Relaxed structures from a DFT study of these cases:
- C on O's site with added H near the interface of amorphous SiO2 on amorphous InGaZnO4 (model 2)
- C on O's site near the interface of amorphous SiO2 on amorphous InGaZnO4 (model 2)

They can include metastable forms and reference structures, such as a clean host or a free molecule. Learned potentials proposed many of the starting structures, and made any amorphous part.

A periodic cell (CGa20HIn20O149Si35Zn20, charge +1), relaxed in HSE06:
246
Lattice="11 0 0 0 11 0 0 0 26.7144" pbc="T T T"
In 10.938 9.032 0.002
In 8.322 5.778 0.083
Zn 8.942 1.155 0.171
O 6.89 1.467 0.161
Zn 10.648 3.513 0.625
O 7.134 3.977 0.59
O 6.609 6.925 0.672
Zn 5.799 0.142 0.907
O 6.735 9.479 0.871
O 9.68 10.539 0.931
Ga 2.485 10.515 1.018
Zn 2.657 7.598 1.158
O 9.705 7.82 1.254
O 9.432 2.384 1.742
Zn 2.288 2.572 1.727
O 3.911 6.287 1.717
O 1.454 9.154 1.78
O 4.154 10.996 1.772
O 1.554 0.842 2.062
O 0.927 4.047 2.052
O 9.006 5.346 2.063
In 8.451 9.226 2.191
Zn 10.662 6.553 2.315
Zn 10.471 0.742 2.38
In 7.843 3.438 2.586
In 5.693 6.665 2.556
O 1.433 6.815 2.939
O 3.453 3.333 3.004
In 2.796 5.262 3.188
O 6.538 2.034 3.39
O 7.415 7.658 3.398
Ga 4.488 10.268 3.459
O 8.893 10.795 3.498
O 6.704 5.094 3.634
Ga 1.624 8.551 3.611
O 3.506 8.743 3.739
Ga 8.442 5.998 3.797
O 6.279 10.208 3.772
In 0.048 3.589 3.87
Zn 1.845 0.685 4.055
Zn 4.741 2.389 4.058
O 0.166 1.6 4.211
Ga 7.337 0.658 4.346
O 9.105 4.047 4.354
O 4.372 6.248 4.448
O 10.01 6.737 4.392
O 3.733 0.611 4.497
O 0.875 9.951 4.595
Zn 10.058 0.137 5.135
O 1.522 4.633 5.081
Zn 6.812 8.685 5.069
Ga 5.69 5.163 5.313
Ga 3.681 7.681 5.51
O 8.551 1.336 5.604
O 1.773 7.756 5.567
O 4.515 3.669 5.653
O 4.962 8.997 6.005
In 0.153 6.374 6.101
O 6.619 6.756 6.08
O 8.209 9.591 6.078
Ga 2.717 3.648 6.158
O 6.032 0.977 6.255
In 8.95 3.253 6.371
O 6.974 4.243 6.394
Ga 1.072 9.457 6.447
In 4.21 0.046 6.528
O 2.545 1.823 6.612
O 0.016 10.974 6.903
O 9.48 5.313 7.026
O 10.928 3.002 7.056
O 3.989 6.654 7.149
Zn 7.729 0.373 7.217
Zn 6.017 2.723 7.229
Ga 7.696 5.805 7.268
O 2.643 9.834 7.343
O 10.79 8.332 7.388
Ga 0.859 1.475 7.474
Zn 5.589 7.757 7.499
Ga 8.994 8.847 7.513
O 2.597 4.173 7.945
O 7.86 2.271 8.033
O 1.068 6.226 8.122
O 8.151 7.42 8.323
Zn 0.464 4.277 8.432
Ga 2.938 5.986 8.462
Zn 3.329 2.337 8.605
O 4.387 0.528 8.678
O 8.363 10.122 8.743
O 5.21 3.03 9.038
O 6.973 5.391 9.01
O 5.416 8.695 9.105
O 1.579 1.729 9.184
Ga 0.574 7.762 9.196
In 3.529 9.606 9.22
Ga 8.478 2.528 9.703
O 2.626 7.584 9.723
O 9.92 1.446 9.752
Ga 8.583 6.194 9.789
Zn 9.945 10.554 9.922
O 9.145 4.321 9.99
Ga 5.655 4.578 9.967
O 0.607 9.491 9.966
O 3.885 5.344 10.116
O 10.208 7.087 10.216
In 7.139 8.988 10.175
C 10.56 4.166 10.329
H 10.985 5.179 10.402
In 5.251 1.254 10.485
Ga 0.416 2.319 10.526
O 7.381 2.005 11.102
O 3.445 10.565 11.09
O 7.822 7.177 11.191
O 6.148 10.512 11.349
Ga 3.551 7.044 11.352
O 8.853 9.731 11.445
Ga 3.263 4.032 11.512
O 4.331 2.63 11.655
O 6.157 4.746 11.748
In 1.494 10.184 11.746
O 1.593 3.4 11.836
O 0.446 0.978 11.867
O 5.205 7.729 11.9
In 9.625 7.912 12.236
In 7.77 0.312 12.437
Zn 10.844 4.584 12.372
O 3.147 5.591 12.54
O 2.693 8.366 12.465
In 4.545 9.603 12.619
Zn 6.947 3.29 12.736
In 6.652 6.441 12.811
O 10.876 6.413 12.912
O 0.353 9.204 13.412
In 1.217 2.06 13.475
Zn 1.351 7.38 13.519
O 6.44 1.641 13.572
O 10.503 3.217 13.827
O 2.054 0.147 13.87
O 8.168 4.365 13.85
O 8.212 7.417 13.878
O 8.478 10.764 14.205
O 5.344 10.399 14.265
In 3.458 5.317 14.522
O 5.342 6.333 14.549
O 2.457 3.399 14.636
Si 1.012 10.148 14.6
Si 5.657 0.882 14.776
Si 9.291 3.711 14.822
O 4.258 1.628 15.161
O 2.177 6.751 15.244
O 10.869 0.043 15.28
Si 8.271 7.758 15.473
Si 9.354 10.468 15.479
O 8.621 2.503 15.673
O 9.41 8.862 15.732
O 1.714 9.255 15.74
Si 3.341 2.72 15.823
O 4.173 8.332 15.821
Si 5.439 7.342 15.854
O 6.759 8.229 15.854
O 10.041 4.642 15.96
O 6.465 1.04 16.171
O 4.221 4.1 16.205
Si 2.63 8.021 16.179
O 8.512 6.561 16.51
Si 7.918 1.479 16.707
O 8.813 0.151 16.829
O 2.433 2.211 17.019
O 5.274 6.339 17.117
Si 9.503 5.509 17.22
Si 4.916 4.831 17.53
O 2.521 7.699 17.727
O 6.191 3.999 17.926
O 10.597 6.277 18.142
O 0.497 0.886 18.249
O 7.843 2.093 18.195
O 8.696 4.593 18.266
Si 1.79 1.864 18.46
O 3.78 4.788 18.645
Si 7.543 3.579 18.713
O 1.317 3.224 19.18
O 2.921 1.094 19.335
Si 2.596 7.962 19.319
O 9.912 9.783 19.254
Si 10.786 0.138 19.509
O 3.068 9.464 19.621
Si 10.868 6.591 19.726
O 1.146 7.565 19.874
O 3.664 6.999 20.027
Si 3.824 5.41 20.154
O 9.835 1.179 20.313
O 7.344 3.641 20.298
Si 2.621 10.841 20.334
O 9.689 7.457 20.435
O 0.122 5.171 20.483
O 1.025 10.782 20.507
Si 1.227 3.989 20.608
Si 9.304 9.023 20.59
O 5.268 5.172 20.755
O 7.709 9.092 20.916
O 2.645 4.689 20.964
Si 6.444 4.335 21.448
O 0.965 2.861 21.734
O 3.314 0.065 21.758
Si 9.361 0.624 21.767
O 9.85 10.031 21.796
O 7.746 0.561 21.875
O 5.602 9.946 22.183
Si 7.2 10.04 22.158
O 5.749 3.16 22.299
O 7.276 5.382 22.305
O 10.003 1.56 22.903
Si 4.376 10.695 22.911
Si 0.432 2.287 23.143
O 8.72 7.386 23.334
O 9.565 4.985 23.416
Si 8.201 5.859 23.531
O 4.948 1.024 23.63
O 7.784 9.725 23.642
Si 5.259 2.599 23.705
O 1.328 1.234 24.006
O 3.71 9.77 24.048
O 3.872 3.308 24.206
O 0.445 3.499 24.191
O 0.881 6.01 24.271
Si 8.794 8.656 24.335
Si 10.727 4.894 24.502
O 6.407 2.918 24.806
O 3.203 7.283 24.757
O 10.236 9.14 24.791
O 7.504 5.646 24.939
Si 3.922 8.669 25.211
Si 2.013 6.365 25.364
O 5.52 8.431 25.369
Si 1.116 1.284 25.626
Si 3.379 3.509 25.725
O 8.082 8.21 25.748
O 2.687 4.951 25.913
O 10.178 4.908 26.047
O 10.701 1.854 26.155
O 1.426 10.816 26.217
O 2.292 2.36 26.258
Si 6.28 2.935 26.42
Si 6.654 8.274 26.484
O 1.281 7.172 26.554
O 4.665 3.173 26.696
O 3.436 9.116 26.681

A periodic cell (CGa20HIn20O149Si35Zn20, charge +1), relaxed in HSE06:
246
Lattice="11 0 0 0 11 0 0 0 26.7144" pbc="T T T"
In 0 9.009 0.04
O 6.957 1.413 0.113
In 8.361 5.699 0.06
O 3.55 9.015 0.129
Zn 9.015 1.123 0.183
Zn 10.722 3.486 0.627
O 7.228 3.903 0.554
O 6.726 6.865 0.729
Zn 5.877 0.092 0.882
O 6.816 9.43 0.89
O 9.747 10.518 0.953
Ga 2.564 10.479 1.062
Zn 2.704 7.524 1.218
O 9.791 7.815 1.318
Zn 2.37 2.542 1.702
O 3.997 6.207 1.711
O 9.515 2.353 1.751
O 1.478 9.145 1.798
O 4.243 10.998 1.772
O 1.009 4.03 2.047
O 1.642 0.821 2.099
O 9.074 5.306 2.064
In 8.522 9.2 2.228
Zn 10.748 6.498 2.301
Zn 10.57 0.712 2.387
In 7.936 3.41 2.588
In 5.77 6.6 2.578
O 1.526 6.783 2.93
O 3.509 3.284 3.015
In 2.886 5.219 3.196
O 6.638 2.009 3.4
O 7.491 7.61 3.435
Ga 4.589 10.23 3.441
O 8.973 10.769 3.515
Ga 1.66 8.54 3.606
O 6.807 5.044 3.663
O 3.561 8.723 3.699
O 6.384 10.173 3.742
Ga 8.537 5.967 3.801
In 0.15 3.559 3.865
Zn 4.836 2.365 4.022
Zn 1.954 0.713 4.115
O 0.238 1.578 4.237
Ga 7.414 0.63 4.367
O 9.213 4.011 4.369
O 4.495 6.221 4.411
O 10.112 6.683 4.404
O 3.866 0.581 4.476
O 0.947 9.95 4.605
Zn 10.143 0.069 5.119
O 1.621 4.591 5.12
Zn 6.893 8.656 5.065
Ga 5.791 5.128 5.341
Ga 3.753 7.68 5.422
O 1.826 7.732 5.526
O 8.652 1.281 5.622
O 4.626 3.63 5.639
O 5.05 8.979 5.941
In 0.273 6.306 6.097
O 8.324 9.47 6.083
Ga 2.845 3.574 6.17
O 6.714 6.674 6.175
O 6.176 0.893 6.261
O 2.543 1.752 6.414
In 9.062 3.204 6.362
O 7.091 4.171 6.416
Ga 1.131 9.399 6.439
In 4.286 0.056 6.508
O 0.042 10.893 6.929
O 4.04 6.63 6.994
O 10.99 2.928 7.135
O 9.608 5.273 7.078
Zn 7.882 0.285 7.221
Zn 6.164 2.626 7.213
Ga 7.814 5.713 7.333
O 2.718 9.803 7.276
Ga 0.973 1.392 7.353
Zn 5.605 7.74 7.451
O 10.897 8.265 7.455
Ga 9.069 8.716 7.529
O 2.747 4.082 7.98
O 8.11 2.183 8.082
O 1.208 6.134 8.101
Zn 0.671 4.215 8.375
Ga 3.101 5.983 8.386
O 8.233 7.326 8.439
O 4.373 0.55 8.603
O 8.483 10.046 8.724
Zn 3.335 2.419 8.97
O 5.418 2.987 8.964
O 5.497 8.721 9.031
O 1.532 1.516 9.12
O 7.399 5.027 9.1
Ga 0.766 7.73 9.222
In 3.575 9.607 9.167
O 2.686 7.623 9.637
O 4.391 5.782 9.741
Zn 10.11 10.371 9.734
Ga 8.546 2.628 9.752
Ga 5.76 4.568 9.831
Ga 8.87 6.054 9.821
O 0.795 9.521 10.004
O 9.54 4.205 10.198
O 10.44 6.98 10.244
In 7.181 8.747 10.207
O 9.743 1.264 10.345
H 0.489 4.968 10.259
In 5.337 1.165 10.384
Ga 0.472 2.106 10.501
C 10.974 4.015 10.453
O 3.81 2.479 10.931
O 3.667 10.559 11.043
O 7.334 2.147 11.109
O 7.973 6.899 11.216
Ga 3.825 6.996 11.195
O 6.412 10.543 11.217
O 8.992 9.476 11.327
O 5.872 4.559 11.73
O 5.49 7.794 11.81
In 1.725 10.259 11.787
In 8.266 0.345 11.863
O 0.908 1.205 12.004
Ga 4.074 3.668 12.24
O 3.395 5.562 12.298
In 9.723 7.767 12.277
Zn 0.12 4.603 12.396
O 2.931 8.36 12.359
In 4.765 9.621 12.578
Zn 7.059 3.238 12.738
In 6.703 6.26 12.81
O 0.051 6.378 12.967
Zn 1.556 7.425 13.324
O 0.368 9.141 13.289
O 5.381 2.576 13.448
O 2.661 3.508 13.468
O 8.141 4.566 13.602
O 8.533 0.647 13.806
O 10.494 3.397 13.778
O 8.204 7.358 13.838
In 1.21 1.998 13.913
O 2.117 10.927 13.881
O 5.371 10.932 13.955
In 3.268 5.255 14.398
O 5.225 6.286 14.42
Si 0.935 10.059 14.538
Si 5.242 1.389 14.594
Si 9.286 4.033 14.673
O 10.823 0.158 14.996
O 9.012 9.339 15.142
Si 9.196 10.93 15.07
O 2.099 6.743 15.18
O 3.822 1.631 15.323
Si 8.138 8.012 15.319
O 8.555 2.929 15.57
O 6.565 8.26 15.638
O 4.019 8.399 15.591
Si 5.255 7.348 15.671
O 6.324 1.635 15.778
O 1.479 2.732 15.787
O 9.867 5.102 15.759
O 1.434 9.17 15.784
Si 2.518 8.024 16.112
O 3.764 4.16 16.235
Si 2.982 2.625 16.25
O 8.619 0.501 16.451
Si 7.759 1.861 16.459
O 8.673 7.184 16.577
O 5.032 6.394 16.959
Si 9.378 5.838 17.122
Si 4.602 4.922 17.467
O 2.575 7.756 17.676
O 3.057 2.137 17.763
O 5.889 4.08 17.825
O 7.716 2.35 17.993
O 8.333 4.938 17.952
O 10.525 6.275 18.172
O 0.682 0.918 18.479
Si 7.327 3.821 18.52
O 3.619 4.998 18.713
Si 1.935 1.911 18.886
O 1.317 3.325 19.337
Si 2.562 8.063 19.266
O 9.845 9.883 19.277
O 2.961 9.595 19.541
Si 10.805 0.163 19.625
Si 10.825 6.658 19.728
O 1.104 7.635 19.778
O 2.827 1.219 20.047
O 7.251 3.861 20.119
O 3.62 7.176 20.084
Si 3.763 5.583 20.226
O 9.85 1.225 20.408
O 9.652 7.533 20.428
O 0.081 5.284 20.557
Si 9.252 9.087 20.604
Si 2.513 10.739 20.6
Si 1.204 4.128 20.734
O 0.916 10.636 20.692
O 5.213 5.329 20.814
O 7.663 9.141 20.951
O 2.606 4.87 21.086
Si 6.438 4.466 21.383
Si 9.348 0.659 21.85
O 0.933 2.991 21.848
O 9.779 10.05 21.852
O 7.733 0.594 21.984
O 3.164 10.597 22.038
O 7.364 5.438 22.239
Si 7.216 10.052 22.246
O 5.816 3.259 22.25
O 5.625 9.913 22.319
O 10.02 1.571 22.992
Si 4.396 10.642 23.051
Si 0.444 2.314 23.221
O 9.622 4.977 23.434
O 8.801 7.386 23.352
O 4.893 1.112 23.466
Si 8.257 5.862 23.511
Si 5.299 2.652 23.631
O 7.822 9.707 23.718
O 1.379 1.245 24.022
O 3.942 3.381 24.188
O 0.472 3.49 24.311
O 0.932 6.011 24.291
Si 8.865 8.642 24.37
O 3.903 9.896 24.381
Si 10.772 4.906 24.536
O 6.456 2.862 24.755
O 3.229 7.328 24.781
O 10.301 9.145 24.827
O 7.534 5.619 24.903
Si 2.065 6.371 25.383
O 5.597 8.283 25.443
Si 4.02 8.627 25.354
Si 1.217 1.263 25.649
Si 3.459 3.527 25.716
O 8.178 8.143 25.784
O 2.756 4.962 25.924
O 10.229 4.92 26.083
O 10.803 1.808 26.209
O 1.56 10.797 26.231
O 2.385 2.363 26.256
Si 6.353 2.884 26.372
Si 6.756 8.204 26.53
O 1.328 7.15 26.588
O 4.751 3.167 26.671

A periodic cell (CGa20HIn20O149Si35Zn20, net moment 1 μB), relaxed in HSE06:
246
Lattice="11 0 0 0 11 0 0 0 26.7144" pbc="T T T"
In 8.353 5.684 0.016
In 0.019 9.063 0.061
O 3.568 9.075 0.112
Zn 9.024 1.17 0.198
O 6.967 1.413 0.152
O 7.23 3.91 0.531
Zn 10.733 3.525 0.617
O 6.729 6.866 0.701
Zn 5.899 0.084 0.923
O 6.864 9.442 0.883
O 9.771 10.581 0.969
Ga 2.574 10.548 1.075
Zn 2.711 7.596 1.217
O 9.817 7.902 1.351
O 9.516 2.417 1.735
Zn 2.353 2.606 1.736
O 4.005 6.282 1.703
O 4.253 0.038 1.78
O 1.497 9.202 1.785
O 0.995 4.095 2.036
O 9.07 5.363 2.026
O 1.657 0.88 2.119
Zn 10.753 6.554 2.301
In 8.547 9.277 2.263
Zn 10.578 0.786 2.412
In 7.937 3.466 2.592
In 5.772 6.686 2.57
O 1.531 6.861 2.922
O 3.52 3.374 2.997
In 2.889 5.305 3.201
O 6.634 2.083 3.404
O 7.494 7.686 3.416
Ga 4.591 10.298 3.466
O 8.95 10.885 3.518
O 6.794 5.122 3.635
Ga 1.662 8.615 3.607
O 3.561 8.793 3.7
O 6.39 10.252 3.747
Ga 8.529 6.031 3.775
In 0.129 3.649 3.864
Zn 4.837 2.452 4.024
Zn 1.95 0.821 4.185
O 0.209 1.665 4.215
Ga 7.388 0.725 4.427
O 9.19 4.105 4.359
O 4.479 6.316 4.411
O 10.106 6.756 4.369
O 3.888 0.665 4.474
O 0.95 10.034 4.578
Zn 10.089 0.153 5.127
O 1.599 4.696 5.07
Zn 6.911 8.736 5.08
Ga 5.779 5.226 5.322
Ga 3.747 7.775 5.435
O 1.817 7.821 5.532
O 4.607 3.729 5.606
O 8.645 1.427 5.654
O 5.038 9.091 5.94
O 8.345 9.625 6.04
Ga 2.818 3.672 6.104
In 0.219 6.425 6.105
O 6.682 6.822 6.112
O 6.181 1.038 6.254
O 2.466 1.853 6.266
In 9.037 3.355 6.405
O 7.064 4.322 6.403
Ga 1.121 9.508 6.422
In 4.314 0.151 6.51
O 0.021 10.997 6.871
O 4.026 6.741 7.02
O 9.55 5.4 7.057
O 10.976 3.059 7.167
Zn 7.88 0.517 7.288
Ga 0.945 1.497 7.297
Zn 6.175 2.787 7.258
Ga 7.768 5.901 7.321
O 2.704 9.947 7.253
O 10.864 8.375 7.407
Zn 5.598 7.85 7.461
Ga 9.05 8.902 7.526
O 2.74 4.188 7.892
O 8.065 2.42 8.145
O 1.13 6.217 8.102
Zn 0.668 4.317 8.424
Ga 3.02 6.087 8.361
O 8.194 7.512 8.378
O 4.425 0.677 8.601
O 8.389 10.218 8.714
Zn 3.358 2.543 8.888
O 1.643 1.527 8.995
O 5.412 3.138 8.992
O 7.174 5.35 9.045
O 5.411 8.827 9.033
Ga 0.616 7.858 9.206
In 3.529 9.782 9.162
O 2.561 7.799 9.573
O 4.146 5.792 9.84
Ga 8.53 2.789 9.876
Ga 5.657 4.709 9.923
Ga 8.692 6.171 9.89
O 0.502 9.614 9.994
Zn 9.863 10.655 9.953
O 9.901 1.581 10.073
O 10.296 7.1 10.225
In 7.109 9.035 10.15
In 5.275 1.385 10.437
Ga 0.601 2.177 10.359
C 1.052 4.112 10.525
O 9.13 4.42 10.613
H 0.571 5.092 10.598
O 3.754 2.737 10.859
O 3.428 10.662 11.04
O 7.305 2.1 11.131
Ga 3.58 7.149 11.144
O 7.821 7.235 11.171
O 6.072 10.609 11.288
O 8.742 9.815 11.438
Ga 2.703 4.016 11.61
In 1.491 10.236 11.73
O 6.009 4.776 11.759
O 5.186 7.877 11.825
O 0.888 1.252 11.9
In 9.591 8.009 12.246
O 2.973 5.788 12.292
O 2.622 8.414 12.335
In 7.626 0.38 12.427
Zn 9.935 4.674 12.404
In 4.429 9.68 12.6
Zn 6.915 3.38 12.727
In 6.539 6.537 12.709
O 10.69 6.359 12.864
Zn 1.406 7.069 13.162
O 0.165 9.166 13.232
O 2.642 3.471 13.369
O 6.21 1.776 13.51
O 10.401 3.153 13.734
O 8.253 4.417 13.735
In 1.194 1.984 13.813
O 8.08 7.459 13.833
O 1.992 10.894 13.845
O 5.293 10.477 14.211
O 8.38 10.944 14.192
In 3.419 5.103 14.293
O 5.248 6.219 14.43
Si 0.858 9.955 14.497
Si 5.489 0.978 14.736
Si 9.284 3.691 14.8
O 2.111 6.526 15.048
O 4.069 1.668 15.12
O 10.793 10.944 15.2
Si 8.101 7.763 15.428
Si 9.24 10.518 15.44
O 8.466 2.584 15.636
O 3.978 8.258 15.578
O 1.412 8.956 15.619
O 1.621 2.561 15.705
Si 5.236 7.259 15.714
O 9.174 8.922 15.699
O 6.562 8.136 15.809
O 10.004 4.647 15.915
Si 2.464 7.813 15.981
O 6.346 1.098 16.109
Si 3.131 2.474 16.134
O 3.852 4.034 16.201
O 8.44 6.566 16.437
Si 7.794 1.526 16.661
O 8.751 0.243 16.791
O 4.968 6.292 16.983
Si 9.43 5.521 17.152
Si 4.736 4.761 17.412
O 3.17 1.919 17.634
O 6.14 4.036 17.565
O 2.434 7.572 17.559
O 10.515 6.28 18.087
O 7.707 2.128 18.155
O 8.603 4.613 18.187
O 0.753 0.795 18.408
Si 7.378 3.648 18.544
Si 2.039 1.766 18.769
O 3.917 4.666 18.773
Si 2.546 7.921 19.127
O 1.444 3.193 19.233
O 9.9 9.778 19.259
O 2.973 9.447 19.418
Si 10.871 0.06 19.565
Si 10.836 6.562 19.663
O 3.663 7.025 19.842
O 1.133 7.509 19.766
O 2.917 1.071 19.94
O 7.047 3.79 20.097
Si 3.829 5.471 20.182
O 9.936 1.139 20.351
O 0.085 5.133 20.404
O 9.693 7.437 20.421
Si 2.577 10.597 20.496
Si 1.244 4.015 20.613
Si 9.312 9.001 20.597
O 0.982 10.529 20.629
O 2.601 4.817 20.986
O 5.181 5.392 21.008
O 7.724 9.071 20.958
Si 6.413 4.456 21.418
Si 9.425 0.597 21.798
O 0.989 2.906 21.762
O 9.847 9.986 21.83
O 7.808 0.546 21.926
O 3.237 10.455 21.931
O 7.455 5.39 22.178
Si 7.283 10.017 22.23
O 5.826 3.249 22.298
O 5.694 9.891 22.315
O 10.078 1.532 22.933
Si 4.42 10.594 22.994
Si 0.495 2.29 23.165
O 8.83 7.38 23.335
O 4.847 1.091 23.394
O 9.689 4.992 23.381
Si 8.308 5.844 23.466
Si 5.277 2.613 23.644
O 7.881 9.705 23.712
O 1.412 1.24 24.013
O 3.934 3.357 24.206
O 0.523 3.495 24.224
O 0.983 6.015 24.289
O 3.905 9.874 24.328
Si 8.905 8.625 24.367
Si 10.823 4.905 24.497
O 6.434 2.785 24.772
O 7.564 5.576 24.843
O 3.273 7.327 24.811
O 10.336 9.128 24.836
Si 2.093 6.385 25.403
O 5.63 8.336 25.44
Si 4.044 8.65 25.353
Si 1.216 1.291 25.639
Si 3.462 3.53 25.734
O 8.204 8.109 25.768
O 2.777 4.972 25.942
O 10.244 4.917 26.03
O 10.797 1.85 26.167
O 1.556 10.834 26.241
O 2.373 2.385 26.262
Si 6.348 2.866 26.389
Si 6.789 8.218 26.527
O 1.343 7.172 26.591
O 4.751 3.165 26.688

A periodic cell (CGa20HIn20O149Si35Zn20, net moment 1 μB), relaxed in HSE06:
246
Lattice="11 0 0 0 11 0 0 0 26.7144" pbc="T T T"
In 8.34 5.717 0.037
O 6.948 1.425 0.134
O 3.528 9.091 0.121
In 10.995 9.068 0.058
Zn 9.003 1.171 0.212
O 7.217 3.918 0.513
Zn 10.704 3.53 0.6
O 6.71 6.891 0.712
Zn 5.874 0.118 0.94
O 6.82 9.462 0.893
O 9.745 10.577 0.979
Ga 2.539 10.555 1.105
Zn 2.678 7.604 1.223
O 9.773 7.881 1.307
Zn 2.34 2.58 1.728
O 3.977 6.29 1.68
O 4.224 0.062 1.791
O 9.502 2.422 1.751
O 1.46 9.199 1.804
O 0.989 4.09 2.001
O 9.055 5.351 2.028
O 1.626 0.876 2.158
Zn 10.731 6.571 2.287
In 8.514 9.257 2.253
Zn 10.55 0.76 2.433
In 7.888 3.455 2.576
In 5.737 6.689 2.572
O 3.536 3.375 2.933
O 1.506 6.856 2.937
In 2.866 5.285 3.166
O 6.598 2.051 3.378
O 7.471 7.677 3.415
Ga 4.552 10.315 3.474
O 8.914 10.838 3.533
O 6.758 5.104 3.613
Ga 1.647 8.628 3.629
O 3.545 8.8 3.702
In 0.062 3.622 3.78
Ga 8.492 6.013 3.768
O 6.347 10.234 3.765
Zn 4.8 2.437 4.011
O 0.13 1.661 4.219
Zn 1.887 0.848 4.289
O 9.148 4.09 4.348
O 10.074 6.768 4.321
Ga 7.347 0.705 4.423
O 4.451 6.301 4.385
O 3.841 0.665 4.509
O 0.897 10.034 4.613
O 1.553 4.646 5.031
Zn 10.058 0.121 5.149
Zn 6.907 8.727 5.09
Ga 5.736 5.192 5.31
Ga 3.741 7.755 5.437
O 1.815 7.841 5.502
O 8.604 1.38 5.645
O 4.556 3.701 5.57
In 0.312 6.358 5.92
O 5.035 9.054 5.965
Ga 2.77 3.641 6.134
O 6.687 6.78 6.059
O 8.307 9.614 6.123
O 6.151 1.001 6.24
O 2.297 1.852 6.266
In 8.991 3.277 6.381
O 7.04 4.271 6.384
In 4.303 0.091 6.517
Ga 1.066 9.523 6.467
O 10.979 0.026 6.91
O 9.55 5.36 6.936
O 4.054 6.681 6.984
Zn 6.139 2.741 7.245
Zn 7.835 0.416 7.298
Ga 7.768 5.869 7.271
O 2.68 9.901 7.25
Ga 0.844 1.549 7.424
O 10.82 3.078 7.431
Zn 5.622 7.778 7.456
O 10.848 8.411 7.498
Ga 9.009 8.859 7.609
O 1.218 6.177 7.835
O 2.84 4.105 7.904
O 8.01 2.288 8.147
Ga 3.029 5.958 8.291
Zn 10.941 4.746 8.394
O 8.176 7.418 8.36
O 4.385 0.609 8.59
O 8.269 10.109 8.822
Zn 3.25 2.497 8.949
O 5.393 3.084 8.981
O 7.124 5.288 8.977
O 1.582 1.402 9.104
Ga 0.571 7.635 9.146
O 5.366 8.701 9.052
In 3.524 9.682 9.137
O 2.462 7.732 9.558
O 10.433 6.256 9.659
O 4.158 5.791 9.798
Ga 8.499 2.58 9.881
Ga 5.63 4.658 9.891
Ga 8.614 5.995 9.87
O 9.872 1.384 10.13
Zn 9.649 10.498 10.153
In 5.304 1.365 10.35
In 6.94 8.928 10.32
O 0.007 9.049 10.436
Ga 0.545 2.018 10.509
H 0.619 4.822 10.496
O 8.998 4.223 10.607
C 1.011 3.868 10.847
O 3.774 2.647 10.885
O 3.271 10.495 10.997
Ga 3.666 7.069 11.139
O 7.248 1.985 11.151
O 7.993 7.146 11.175
O 5.898 10.593 11.305
O 8.501 9.742 11.637
Ga 2.749 3.893 11.704
O 6.017 4.775 11.706
In 1.421 10.004 11.72
O 5.301 7.872 11.839
O 0.815 1.019 12.058
Zn 10.1 4.613 12.185
O 3.09 5.673 12.31
In 9.628 8.078 12.319
O 2.685 8.235 12.309
In 7.374 0.303 12.599
Zn 6.984 3.38 12.62
O 10.752 6.373 12.593
In 6.683 6.452 12.734
In 4.305 9.685 12.683
Zn 1.456 6.945 13.145
O 0.283 9.032 13.37
O 2.706 3.365 13.478
O 6.178 1.943 13.617
O 8.219 4.619 13.587
In 1.072 2.013 13.84
O 10.395 3.335 13.755
O 2.384 10.525 13.783
O 8.829 0.547 13.948
O 8.156 7.528 13.859
O 5.598 10.54 14.084
In 3.517 5.059 14.296
O 5.338 6.203 14.415
Si 1.123 9.857 14.514
Si 9.215 3.945 14.711
Si 5.59 1.01 14.8
O 0.123 0.04 15.03
O 2.174 6.481 15.067
Si 9.492 10.876 15.213
O 4.128 1.474 15.296
Si 8.164 8.02 15.403
O 9.071 9.338 15.434
O 8.309 2.924 15.566
O 4.041 8.199 15.602
O 1.64 2.426 15.721
Si 5.323 7.219 15.709
O 9.906 4.904 15.841
O 6.597 8.171 15.809
O 1.478 8.918 15.768
Si 2.535 7.743 16.039
O 6.556 1.054 16.111
Si 3.151 2.403 16.159
O 3.895 3.963 16.173
O 8.741 7.05 16.531
O 9.133 0.64 16.584
Si 7.948 1.727 16.584
O 5.121 6.196 16.947
Si 9.409 5.73 17.143
Si 4.682 4.723 17.436
O 2.564 7.483 17.617
O 3.16 1.979 17.701
O 5.954 3.873 17.851
O 8.334 4.904 18.01
O 7.903 2.277 18.098
O 10.558 6.186 18.179
O 0.747 0.802 18.415
Si 7.399 3.725 18.57
O 3.675 4.825 18.662
Si 2.013 1.785 18.808
Si 2.588 7.917 19.174
O 1.399 3.2 19.281
O 9.862 9.791 19.253
O 2.999 9.457 19.414
Si 10.859 0.057 19.561
Si 10.869 6.566 19.729
O 1.144 7.544 19.764
O 2.884 1.078 19.979
O 3.658 7.052 19.998
O 7.322 3.784 20.169
Si 3.815 5.465 20.151
O 9.945 1.146 20.355
O 9.709 7.45 20.448
O 0.145 5.172 20.522
Si 2.563 10.588 20.501
Si 9.3 9.009 20.603
O 0.968 10.485 20.604
Si 1.272 4.013 20.673
O 5.274 5.269 20.734
O 2.671 4.756 21.031
O 7.711 9.069 20.959
Si 6.479 4.441 21.382
Si 9.406 0.608 21.792
O 0.999 2.893 21.801
O 9.832 9.999 21.83
O 7.787 0.554 21.893
O 3.206 10.437 21.944
O 7.37 5.463 22.217
Si 7.26 10.029 22.218
O 5.823 3.272 22.266
O 5.671 9.898 22.305
O 10.045 1.54 22.937
Si 4.402 10.605 22.991
Si 0.463 2.288 23.188
O 8.806 7.412 23.349
O 4.832 1.113 23.35
O 9.635 5.012 23.388
Si 8.266 5.884 23.489
Si 5.266 2.631 23.614
O 7.859 9.741 23.703
O 1.379 1.238 24.031
O 3.921 3.368 24.184
O 0.47 3.502 24.234
O 0.947 6.024 24.284
O 3.9 9.912 24.345
Si 8.876 8.664 24.373
Si 10.78 4.92 24.495
O 6.423 2.797 24.745
O 3.226 7.362 24.801
O 10.309 9.164 24.837
O 7.535 5.621 24.872
Si 2.062 6.397 25.393
Si 4.008 8.674 25.361
O 5.588 8.339 25.451
Si 1.195 1.294 25.655
Si 3.445 3.54 25.714
O 8.165 8.163 25.77
O 2.759 4.984 25.913
O 10.214 4.934 26.031
O 10.774 1.852 26.178
O 2.358 2.393 26.252
O 1.529 10.841 26.265
Si 6.336 2.88 26.364
Si 6.752 8.241 26.533
O 1.314 7.175 26.59
O 4.739 3.177 26.659
